Calculated properties

According to r²SCAN, S on O's site in InGaZnO4 in P2/m (with its cations ordered, on the O site with 2 Ga + 2 Zn neighbours at a mean 2.03 Å, net spin 1 μB at charge +1 and 0 μB at charge 0, in a metastable form at charge 0) (remark: one charge is never the lowest (negative U); such energies were too low in their lab check) has an Eem for electron capture at q = +1 (vertical, if radiative) of 1.02 eV and an optical ionization energy (vertical) for hole detrapping from charge +1 of 0.77 eV. At the r²SCAN level, manganese at the Σ5 (310)[001] symmetric tilt grain boundary in fcc rhodium (1 solute atom per 0.91 nm²) (remark: this method missed its lab check) shows a ΔE_seg for the most stable segregation site, bulk Rh substitutional reference (negative = attractive) of -0.15 eV. At the TASK on r²SCAN geometries level, 4H-SiC (P63mc) with Ga on 2.78% of the Si sites (1.3×10²¹ cm⁻³) (periodic array of neutral dopants, site beside 4 C (hexagonal), at the undoped r2SCAN lattice, site symmetry 3m, no spin-orbit coupling) (remark: not checked against measurements; another form is close in energy, and other methods may prefer it) shows a change in energy on doping of the lowest level arising from the conduction band edge splitting of 0.074 eV, a spectral weight (split conduction band edge, lowest level) of 89 %, a doping-induced shift of the second-lowest level of the split conduction band edge of 0.350 eV and a spectral weight carried by the second-lowest level arising from the conduction-band-edge splitting of 9 %. According to r²SCAN-D4//ωB97X-D3(BJ), the gas-phase dissociative ionization e⁻ + Se(NEtMe)(OH) → Se(OH) + NEtMe⁺ (rearranged) + 2 e⁻ (remark: not checked against measurements) has a reaction threshold energy from thermochemistry at 0 K of 7.42 eV. At the HSE06 level, interstitial H near the interface of SiO2 on Si0.75Ge0.25(001) strained to Si (0.4 Å into the amorphous SiO2 from interface 1, bonded to 1 Si at charge +1, bonded to 1 Si at charge -1) (remark: one site in one model; includes a wider rearrangement of the stack; this method missed its lab check) shows a +1/-1 CTL relative to the Si₀.₇₅Ge₀.₂₅ VBM of 0.80 eV, a (+1/-1) charge transition level below the CBM of Si₀.₇₅Ge₀.₂₅ of 0.11 eV, a thermodynamic charge-state transition energy (+1/-1) measured from the valence band top of amorphous SiO₂ of 4.57 eV and a CTL (+1/-1) depth below the a-SiO₂ CBM of 2.90 eV. At the r²SCAN level, an O atom (neighbours Ga at 1.84 Å (which has 4 O), Ga at 2.01 Å (5 O), In at 2.08 Å (6 O); 2.77 Å from the defect) at an O vacancy (charge +2; the missing O was bonded to 2 In and 1 Ga; nearest metals In at 2.1 Å, In at 2.4 Å, Ga at 2.6 Å, Ga at 3.6 Å and In at 3.7 Å) in amorphous In-Ga-O with In:Ga = 1:1 (remark: not checked against measurements; a learned potential made the glass; includes a lasting rearrangement of the glass; without the cell's charged background, about 0.2 eV higher per unit of positive charge; with the core hole its sign may differ) shows an O 1s binding energy shift in the initial-state approximation, relative to the O mean in the pristine film of -0.66 eV and an initial-state ΔBE(O 1s) vs. the same atom without the defect of -0.67 eV. At the rev-vdW-DF2//r²SCAN+rVV10 level, a full inhibitor layer of trimethoxy(phenyl)silane (bound by SiPh(OMe)3 → SiC9H13O3* + ½ H2) on bare W(110) (1.48 nm² cell, 1.3 molecules per nm²) (remark: r2SCAN+rVV10 missed its lab check on layers' densities and losses; a molecule has in effect broken) shows an average reaction energy per molecule of -2.92 eV and a ΔEr of re-attaching the weakest-held molecule of -2.48 eV. According to LAK, bcc tantalum (remark: not checked against measurements) has a ρλ at constant λ of 4.54 ×10⁻¹⁶ Ω m². At the harmonic transition-state theory on r²SCAN+rVV10//rev-vdW-DF2 level, the reaction IrH(CO)3* → Ir(CO)3* + H* on Ir(111) (remark: the same calculation in rev-vdW-DF2 missed its lab check on barriers) shows a lg(k_fwd/s⁻¹) at 200 °C of 12.1, a lg(k_fwd/s⁻¹) at 300 °C of 12.3, a lg(k_fwd/s⁻¹) at 400 °C of 12.5 and a lg(k_rev/s⁻¹) at 300 °C, site-normalised, unit coverages of 10.7. According to PBEsol on HSE06 geometries, B on Ga's site next to a vacancy of Ga in wurtzite GaN in P63mc (charge -2, spin 1/2, about C1 symmetry, nucleus: Ga with 4 N at 1.92 to 2.00 Å, 3.26 Å from the atom with the most spin) has a ⁶⁹Ga quadrupolar coupling constant CQ of -7.14 MHz and a net spin within the atom's Voronoi cell of -0.001 electrons. At the r²SCAN+rVV10 level, wurtzite-type AlN with zinc substituted on 16.7% and titanium on 16.7% of the cation sites (fully relaxed, single Al₃₂Zn₈Ti₈N₄₈ SQS) shows an average Z*_Born(N) for directions perpendicular to c of -2.67 e and a mean Z*33 of N (3 ∥ c) of -2.85 e. According to HSE06 band edges on the r²SCAN+rVV10 line-up, a zero-bias MIM junction of FE HfO₂(001) (Pca2_1) with Ir(111) on both sides (8 cation layers thick, fcc Ir strained to match the film, abrupt interfaces, single domain, polarization referenced to cubic fluorite) (remark: this method missed its lab check; the electrode is strained by up to 6.4%) has an electron Schottky barrier height with polarization pointing away from the interface of 3.32 eV, an electron Schottky barrier height with polarization pointing toward the interface of 3.36 eV, a hole barrier Φh at the interface with negative bound polarization charge of 2.82 eV and a Φp (P pointing toward the interface) of 2.78 eV.